When the electron-induced dipolar dissociation of gaseous SiCl2(NH2) into Cl⁻ and SiCl(NH2)⁺ is calculated with r2SCAN-D4//ωB97X-D3(BJ) (remark: not checked against measurements), the thermodynamic threshold (T = 0 K) is 8.14 eV.

We ran r2SCAN on r2SCAN+rVV10 geometries on a surface O atom (bonded to Si, and to Si of the adsorbate; 0.1 Å above the adsorbate-free surface's top heavy atom) beside the adsorbed product of the step O-SiH(NMe2)2* → O-SiH2(NMe2)* + MeN=CH2 (earlier: SiH(NMe2)3 binds at O-H and loses NMe2 as HNMe2) on hydroxylated α-cristobalite SiO2(101) (single silanols, 4.9 OH/nm²) (coverage 0.61 per nm²) (remark: the product may have lower forms) and found that its ground-state Bader charge of O is -1.63 e and its Bader charge of O with the core hole (hole charge included) is -0.91 e.

When ZnF on Mo(110) is calculated with optB88-vdW//rev-vdW-DF2 (remark: the same calculation in rev-vdW-DF2 missed its lab check; some starts fell apart, so it may be short-lived), the formation energy relative to Zn(s), HF(g) and H2(g) is -1.47 eV.

We ran r2SCAN on an In atom (bonded to 5 O; 2.54 Å from the defect) at an O vacancy holding two H (charge +2; as one H on metal and a hydroxyl; the missing O was bonded to 2 In and 2 Zn; nearest metals Zn at 1.9 Å, In at 2.0 Å, In at 2.3 Å, Zn at 3.0 Å and Zn at 3.5 Å) in amorphous In-Zn oxide (In:Zn = 1:2) (remark: such values missed their lab check, which had only other elements; a learned potential made the glass) and found that its ¹¹⁵In nuclear quadrupole coupling constant (C_Q) is 102 MHz and its EFG tensor asymmetry is 0.41.

When a vacuum-separated ZrO2 (-101) slab containing 8 cation layers and constructed from the monoclinic structure (space group P21/c) (1×2 cell, bare) is calculated with PBEsol on r2SCAN+rVV10 geometries (remark: not checked against measurements), the surface energy per unit area (mean of both faces) is 1.34 J m-2, the total energy relative to the bulk m-phase (P21/c) is 370.3 meV per cation and the abs. face-to-face vacuum-level offset is 0.00 eV.

When interstitial O at the metastable form of the Σ5 (310)[001] symmetric tilt grain boundary in θ-CuAl2 (most stable site, one solute atom per 0.91 nm²) is calculated with r2SCAN (remark: a lower structure may exist), the distance from the O solute to the nearest Al atom is 1.91 Å, the Bader charge of solute O is -1.90 e and the Voronoi volume of the O solute is 11.9 Å³.

When MoCl5 adsorbed on a full inhibitor layer of acetic acid (bound by AcOH + OH* → C2H3O2* + H2O; 5.6 per nm²) on Cu2O(100) with 5.6 bridging OH/nm² (model of native copper oxide) (1.43 nm² cell, gas at 10 Pa) is calculated with transition-state theory on optB88-vdW//r2SCAN+rVV10 (remark: not checked against measurements; its electronic state is in doubt; with estimated vibrations), the common logarithm of the fraction of sites occupied by the intact molecule at equilibrium at 400 °C, disregarding reactions is -6.1.

We ran rev-vdW-DF2//r2SCAN+rVV10 on the reaction N-H* + HfCp2Cl2 → N-Hf(C5H5)2Cl* + HCl (HfCp2Cl2 = dichlorobis(cyclopentadienyl)hafnium) on amorphous Si3N4 with 4.3 NH2 and 4.3 NH per nm² (1.16 nm² cell) (remark: not checked against measurements; its edge-sharing tetrahedra may be unusually reactive; one patch of a glass that a learned potential made; the adsorbed by-product has given its proton to another atom; the slab has a lower form) and found that its reaction energy from the separated reactants to the adsorbed products is -0.74 eV and its ΔE_des (gaseous product) is 1.27 eV.

When gaseous SFCl (name: chlorofluorosulfur) is calculated with ωB97M-V//ωB97X-D3(BJ), the S 3p component of the MO hosting the attached electron after geometry relaxation of the anion is 79 %, the Cl 3p component of the MO hosting the attached electron after geometry relaxation of the anion is 12 %, the F 2p component of the MO hosting the attached electron after geometry relaxation of the anion is 8 % and the r.m.s. radius of the attached electron's orbital in the geometry-optimised anion is 1.6 Å.

We ran RPBE//rev-vdW-DF2 on *CCHCH2CCCHCHC + *O → *CCHCHCCCH2CC + *OH on Ir(211) (remark: not checked against measurements) and found that its reaction energy relative to isolated adsorbed species, without coadsorbate interactions is -0.22 eV.

When the reaction Ca-O + H2O → Ca-OH + H-O of one molecule with one Ca-O bond in vitreous CaMgSi2O6 (at one 2.27 Å bond picked as typical, with the attacked Ca bonded to 6 O, and the leaving O to 1 Si and 2 Ca at angles of 117° and 135° to the bond, in the product) is calculated with r2SCAN+rVV10 (remark: a learned potential made the glass; other bonds change too; the attacked bond doesn't fully break), the d(Ca–O) between the attacked and leaving atoms is 2.43 Å, the distance from the molecule-derived O to the attacked Ca site is 2.36 Å, the interatomic distance between the reacting molecule's O and the migrating H is 3.39 Å and the leaving O–transferred H separation is 1.03 Å.

When the reaction 11/3 TiSi2(s) + Ti(CH3)2Cp2(g) → 22/3 SiC(s) + 14/3 TiC(s) + 8 H2(g) is calculated with RPBE//rev-vdW-DF2 (remark: this method missed its lab check, putting depositions too far uphill), the electronic energy change of the reaction, ΔE is -2.27 eV, the Gibbs reaction energy at 200 °C, all gases at 1 bar each is -7.18 eV, the Gibbs reaction energy at 300 °C, all gases at 1 bar each is -7.84 eV and the Gibbs reaction energy at 400 °C, all gases at 1 bar each is -8.51 eV.

We ran RPBE on r2SCAN+rVV10 geometries on a wurtzite Al0.67Sc0.33N(0001) film sandwiched between two Al(111) electrodes under short-circuit boundary conditions (8 cation planes thick, ordered alloy with zigzag chains of the rarer cation, fcc Al strained to fit the film, abrupt single-domain model, with 1 N removed and 1 O added for each outermost cation at its top interface, at the bottom electrode) (remark: the same calculation in r2SCAN+rVV10 missed its lab check; an electrode reconstructed; carriers spilled into the film in r2SCAN+rVV10, so barriers and fields reflect a pinned band edge, not the interface; includes any change in the interface's bonding) and found that its change in electron Schottky barrier height on polarization reversal (P away from minus toward the electrode) is -0.39 eV.

We ran r2SCAN on Ti-site Cu (Cu_Ti) in Ti5Si3 [P63/mcm] (the lowest of the inequivalent sites, rich limits set by the pure elements or spontaneous vacancies, ignoring other compounds) (remark: not checked against measurements) and found that its solution energy of Cu under Ti-rich conditions, relative to bulk Cu is 1.75 eV and its solution energy of Cu under Si-rich conditions, relative to bulk Cu is 0.45 eV.

When the (11-20) twin boundary of MoP in its WC-type structure is calculated with PBEsol (remark: not checked against measurements), the separation energy is 4.50 J m-2.

When scission of CH2NH2* into CH2NH* and H* on γ-TiAl(110) terminated by Al is calculated with rev-vdW-DF2 (remark: this method missed its lab check), the activation energy (Ea) relative to the adsorbed reactant state is 1.03 eV.

When D022 Al3Nb [I4/mmm] (averaged over orientations, single crystal with fully diffuse surfaces, D022 structure) is calculated with r2SCAN with spin–orbit coupling + a Boltzmann size-effect model (remark: not checked against measurements; its bulk resistivity comes from a calculation that missed its lab check), the electrical resistivity as a 5 nm thin film at 295 K is 106 uOhm cm, the electrical resistivity as a 10 nm thin film at 295 K is 70.3 uOhm cm, the electrical resistivity as a 20 nm thin film at 295 K is 49.8 uOhm cm and the electrical resistivity as a 50 nm thin film at 295 K is 35.6 uOhm cm.

We ran r2SCAN + dilute-defect thermodynamics on Al on Ti's site in Al3Ti [I4/mmm] (D022 structure) (remark: not checked against measurements) and found that its low-temperature effective formation energy at exact stoichiometry is 1.32 eV.

We ran HSE06 on r2SCAN+rVV10 geometries on the antipolar Pbca phase of Hf0.5Zr0.5O2 with Sc and Ta substituted on 3.12% and 3.12% of the cation sites, respectively (stress-free, one quasi-random Hf15Zr15ScTaO64 cell) (remark: not checked against measurements) and found that its calculated band-gap energy (counting any defect levels) is 5.35 eV.

We ran LDA on r2SCAN geometries on the coherent twin boundary with (111) as the twin plane in InP [F-43m] (a rotation twin, under 2% tensile biaxial strain in the plane) (remark: not checked against measurements) and found that its fault energy per unit area is 15.0 mJ/m².

When *CHC → *C2 + *H on NiSi2(111) (Si-terminated) is calculated with optB88-vdW//rev-vdW-DF2 (remark: the same calculation in rev-vdW-DF2 missed its lab check), the activation energy (Ea) relative to the adsorbed reactant state is 1.32 eV.

We ran r2SCAN on an additional O atom in a-WN (in one cell, at the most stable site, with nearby atoms W 1.98, W 2.07, W 2.14 Å away, without zero-point energy) (remark: not checked against measurements; the glass itself settled at a site, which makes this unsure; a learned potential made the glass) and found that its incorporation energy per atom at the most stable site (triplet O2 gas reference) is -2.68 eV.

We ran r2SCAN on dysprosium-doped HfO2 in the polar Pca2_1 phase, Dy on 6.25% of cation sites with compensating V_O on 1.56% of O sites (stress-free, one quasi-random Hf30Dy2O63 cell, uniform polarization reversal with the polar and spacer layers swapping roles) (remark: the same calculation in r2SCAN+rVV10 missed its lab check; another path to the same state is lower; real films switch at far lower fields) and found that its homogeneous-switching coercive field from the path's steepest slope, forward is 13.7 MV/cm and its backward-switching intrinsic Ec, from the steepest gradient of the energy–polarization path is 11.5 MV/cm.

We ran HSE06 on r2SCAN geometries on an O atom (bonded to 4 In; 2.90 Å from the defect) at interstitial H (charge -1; as H on metal; nearest metals Ga at 1.5 Å, In at 2.3 Å, In at 2.5 Å, In at 3.3 Å and Ga at 3.4 Å) in amorphous InGaO_x (In/Ga = 3/1) (remark: such values missed their lab check; a learned potential made the glass; usually not the lowest form at this charge; includes a lasting rearrangement of the glass) and found that its ¹⁷O QCC (C_Q) is 1.91 MHz.

We ran scalar-relativistic r2SCAN on an isolated neutral Sr–Te atom pair (lowest electronic state found, spin-unrestricted) and found that its number of excess majority-spin electrons at a distance of 2.4 Å is 0.00 and its number of excess majority-spin electrons at a distance of 2.6 Å is 0.00.

When WCl5 adsorbed on a full inhibitor layer of bis(dimethylamino)dimethylsilane (bound by SiMe2(NMe2)2 → SiC4H12N* + C2H6N*; 1.3 per nm²), less one molecule per cell, on bare (110) face of tungsten (1.48 nm² cell) is calculated with transition-state theory on optB88-vdW//r2SCAN+rVV10 (remark: not checked against measurements; with estimated vibrations), the Arrhenius Ea for molecular desorption at 400 °C is 5.67 eV, the log10 of the rate constant for non-dissociative desorption in s⁻¹ at 250 °C is -37.1, the log10 of the rate constant for non-dissociative desorption in s⁻¹ at 400 °C is -24.9 and the log10 of the rate constant for non-dissociative desorption in s⁻¹ at 550 °C is -17.2.

When the recoil ejection of SiH from the surface of Si(110):H (1 H on each outermost Si) (kick 25° from the outward normal at a random open azimuth to the group SiH as a whole, which has 3 Si-Si bonds to the surface and whose Si lies 1.22 Å below the highest atom, 1.25 nm² cell at 0 K, one trajectory after a recoil of 11.61 eV) is calculated with r2SCAN molecular dynamics, the m(SiH) within the atomic spheres at t = 66.26 fs is 0.00 Bohr magnetons, the m(SiH) within the atomic spheres at t = 81.82 fs is 0.15 Bohr magnetons and the m(SiH) within the atomic spheres at t = 100.91 fs is 0.23 Bohr magnetons.

When a Zn atom (neighbours O at 1.93, 1.94, 2.11 and 2.17 Å; H at 2.05 Å; nearest metal Zn at 2.87 Å; 2.05 Å from the defect) at interstitial H (charge 0; as H on metal; nearest metals Zn at 1.7 Å, Zn at 1.8 Å, Zn at 2.1 Å, Zn at 3.5 Å and Ga at 3.5 Å) in amorphous In-Ga-Zn oxide (In:Ga:Zn = 2:1:3) is calculated with r2SCAN (remark: a learned potential made the glass; the structure isn't a minimum in HSE06; this form is never the stable one in HSE06), the atomic s spin population ρs in the PAW sphere is -0.003 electrons, the p spin population ρp inside the atom's PAW sphere is 0.001 electrons and the d-projected spin population within the atomic PAW sphere is 0.019 electrons.

When Sn on Ga's site with added H near the interface of amorphous HfO2 on amorphous InGaZnO4 (6.2 Å into the amorphous InGaZnO4 from interface 1) is calculated with r2SCAN (remark: one site in one model; one charge is only metastable; the glass itself may hold the carrier; the same calculation in HSE06 missed its lab check), the defect level (+2/0) above EV of a-InGaZnO4 is 2.06 eV and the defect level (+1/0) above EV of a-InGaZnO4 is 1.58 eV.

When the gas-phase reaction CH3CH2OH + SiCl(OSiH3)3 → HCl + Si(OSiH3)3(OCH2CH3) (second reactant: a molecular model of a chloride; surface modeled: silica) is calculated with PW6B95-D3(BJ)//ωB97X-D3(BJ) (remark: not checked against measurements), the enthalpy barrier at 298 K with respect to the free reactants on the singlet potential energy surface is 37.8 kJ mol⁻¹.

We ran RPBE at r2SCAN's lattice on C on As's site next to interstitial H in zinc-blende GaAs [F-43m] (charge 0, C3v symmetry, local vibrational mode: the 2nd highest of 4, a bend or wag of H across its bond to C, 2-fold degenerate) and found that its ω_harm (64-site cell, 1 k-point) is 765 1/cm.

When TiBr4 adsorbed on Si-terminated C49-TiSi2(021) (axes a < c < b) is calculated with detailed balance with unit sticking on r2SCAN+rVV10//rev-vdW-DF2 (remark: the same calculation in rev-vdW-DF2 missed its lab check on binding energies; some starts fell apart, so it may be short-lived), the log₁₀ of the desorption rate coefficient in s⁻¹ at 200 °C is 11.5, the log₁₀ of the desorption rate coefficient in s⁻¹ at 300 °C is 12.3 and the log₁₀ of the desorption rate coefficient in s⁻¹ at 400 °C is 12.8.